{"compound": "K2YScSe4", "space_group": "R-3m", "method": "r²SCAN+rVV10", "remark": "the crystal is unstable", "energy cost of selenium loss to the elemental solid [eV per Se atom]": 3.69}
{"compound": "CaSe₂Zr", "space_group": "P6₃/mmc, hexagonal", "method": "r²SCAN", "remark": "the crystal is unstable", "energy cost of selenium loss to the elemental solid [eV per Se atom]": 1.63}
{"compound": "KNbSe₂", "space_group": "P6₃/mmc, hexagonal", "method": "r²SCAN", "remark": "the crystal is unstable", "energy cost of selenium loss to the elemental solid [eV per Se atom]": 1.74}
{"compound": "CuSe₂Ta", "space_group": "P6₃mc, hexagonal", "method": "r²SCAN", "remark": "the crystal is unstable", "energy cost of selenium loss to the elemental solid [eV per Se atom]": -0.23}
{"compound": "enargite-type copper selenophosphate", "method": "r²SCAN+rVV10", "energy cost of selenium loss to the elemental solid [eV per Se atom]": 0.24, "first-step mass loss due to Se release [%]": 34.3}
{"compound": "Al₃SbSe₄", "space_group": "C2/m, monoclinic", "method": "r²SCAN+rVV10", "remark": "the crystal is unstable", "energy cost of selenium loss to the elemental solid [eV per Se atom]": 1.07}
{"compound": "InScSe₄Tl₂", "space_group": "P2/m, monoclinic", "method": "r²SCAN+rVV10", "remark": "the crystal is unstable", "energy cost of selenium loss to the elemental solid [eV per Se atom]": 1.22}
{"compound": "KYSe2", "space_group": "R-3m", "method": "r²SCAN+rVV10", "energy cost of selenium loss to the elemental solid [eV per Se atom]": 4.12, "first-step mass loss due to Se release [%]": 55.2}
{"compound": "Al₃BiSe₅Y", "space_group": "P3̄1m, trigonal", "method": "r²SCAN+rVV10", "remark": "the crystal is unstable", "energy cost of selenium loss to the elemental solid [eV per Se atom]": 1.39}
{"compound": "LaNaSe₂", "space_group": "R3̄m, rhombohedral", "method": "r²SCAN+rVV10", "energy cost of selenium loss to the elemental solid [eV per Se atom]": 3.15, "first-step mass loss due to Se release [%]": 8.2}
{"compound": "GaInSe₄Tl₂", "space_group": "I4̄2m, tetragonal", "method": "r²SCAN+rVV10", "energy cost of selenium loss to the elemental solid [eV per Se atom]": 1.32, "first-step mass loss due to Se release [%]": 17.4}
{"compound": "Tl2InAlSe4", "space_group": "I-42m", "method": "r²SCAN+rVV10", "energy cost of selenium loss to the elemental solid [eV per Se atom]": 1.32, "first-step mass loss due to Se release [%]": 18.2}
{"compound": "AlBiSe₃", "space_group": "Ama2, orthorhombic", "method": "r²SCAN+rVV10", "remark": "the crystal is unstable", "energy cost of selenium loss to the elemental solid [eV per Se atom]": -0.45}
{"compound": "NaNbSe₂", "space_group": "R3m, rhombohedral", "method": "r²SCAN", "energy cost of selenium loss to the elemental solid [eV per Se atom]": 1.91, "first-step mass loss due to Se release [%]": 43.3}
{"compound": "KNaSe", "space_group": "Pnma, orthorhombic", "method": "r²SCAN+rVV10", "energy cost of selenium loss to the elemental solid [eV per Se atom]": 3.95, "first-step mass loss due to Se release [%]": 56.0}